Computed values

tetragonal PtLiZn (I4mm, No. 107) by SCAN => cell volume per atom 12.8 Å³ per atom
trigonal Sc2InGaN4 (P3m1, No. 156), uniaxial [0001] strain of +0.8% by DD-r²SCANH => theoretical band-gap energy 2.63 eV
monoclinic Cs2Rb2Au2HCl (P2/m, No. 10) by LMBJ => reciprocal of the direction-averaged inverse hole effective mass 1.268 m_0
cubic IrSn2 (Fm-3m, No. 225) by PET-OMat-S (machine-learned potential) => E_f -0.29 eV per atom
monoclinic InAl2S3 (C2/m, No. 12) by HSE06+D3(BJ) => bulk modulus B0 33 GPa
Na2CuAs (Cmcm), +2% uniaxial strain along [001] by AM05 => theoretical band-gap energy 0.54 eV
monoclinic Rb2ZrClI3Br2 (Cm, No. 8) by vdW-DF3-opt2 => cell volume per atom 36.7 Å³ per atom
monoclinic AuAg4Sn (C2/m, No. 12) by hybrid DFT (HSE06) => lowest q = 0 optical phonon frequency ν_opt (minus sign if imaginary) 48.52 cm-1
tetragonal ZnLa2N2 (I4/mmm, No. 139) by optB86b-vdW => E_f -1.14 eV per atom
orthorhombic GaNbO4 (gallium orthoniobate) (Pnc2, No. 30) by M06 => theoretical min. direct gap 5.629 eV
InLaPt4 (F-43m) by MACE-MPA-0 (machine-learned potential) => E_f -0.84 eV per atom
tetragonal MgTi2Rh3 (P4/mmm, No. 123) by PET-OMat-S (machine-learned potential) => Voigt–Reuss–Hill shear modulus 38.95 GPa, Hill Young's modulus EH 107.0 GPa, C11 167.9 GPa, C12 148.9 GPa, C13 112.6 GPa, C33 181.2 GPa
cubic TiCo7 (Fm-3m, No. 225) by DFT (r2SCAN) (remark: doubtful) => net magnetization 1.31 μ_B/atom
W3Ru5 (P-6m2) by DFT-PBEsol => lowest q = 0 optical phonon frequency ν_opt (minus sign if imaginary) 52.33 cm-1, basal-plane resistivity due to electron-phonon scattering at 300 K 17.43 uOhm cm, phonon contribution to the c-axis resistivity at 300 K 33.35 uOhm cm, λ 0.708, electron mean free path (EMFP) at 300 K 3.972 nm
Al4Se3S3 (Cm), +0.5% uniaxial strain along [001] by rVV10 => cell volume per atom 22.0 Å³ per atom
orthorhombic Be2PN3 (Cmc21, No. 36) by MACE-MPA-0 (machine-learned potential) => cell volume per atom 7.9 Å³ per atom